First-principles data

rev-vdW-DF2 predicts that the decomposition of surface-bound SiClF to surface-bound SiCl and F on Si-terminated ZrSi2(021) (c < a < b) (remark: not checked against measurements) has a reaction energy with each species adsorbed separately of -0.33 eV.